Computed values

SrMgZnN<sub>2</sub> (space group #14) was studied in HSEsol, where its magnetization M equals 0.0 μB/atom.